{"formula": "tetragonal MnCd4S4Se", "sg": "I-4, no. 82", "case": "(100) facet, d_slab = 9.2 Å", "xc": "HISS", "valence band maximum below the vacuum level [eV]": 6.41}
{"formula": "orthorhombic MoSTe", "sg": "Pmmn, no. 59", "case": "free-standing 2D crystal, 1 ML", "xc": "LDA", "valence band maximum below the vacuum level [eV]": 5.37}
{"formula": "zinc-blende InP", "sg": "F-43m", "case": "(110) surface, 10.4 Å film", "xc": "WC", "valence band maximum below the vacuum level [eV]": 5.14, "experiment": "ionisation energy = 5.68 eV (single crystal, (110) face, photoelectric threshold)"}
{"formula": "Cd5OS4", "sg": "I-4m2", "case": "(100) surface, 6.1 Å film", "xc": "HISS", "remark": "doubtful: the cells may differ in a second way, such as a distortion that only some of them made, so their differences needn't come from the stated change", "valence band maximum below the vacuum level [eV]": 6.41}